formula	symmetry	theory	remark	result
CuMgCr4Se8	F-43m	r²SCAN	-	maximum phonon frequency 313 cm-1; mean phonon frequency 175 cm-1; equivalent Debye temperature for the first phonon frequency moment 337 K; largest gap in the vibrational density of states (VDOS) 27 cm-1; vibrational zero-point energy 32.6 meV atom⁻¹; constant-volume specific heat (Cv, 298 K) 0.352 J/(g K)
ordered Hg0.75Cd0.25Te	#31	r2SCAN+rVV10	may be too low, without LO-TO splitting	maximum phonon frequency 154 cm-1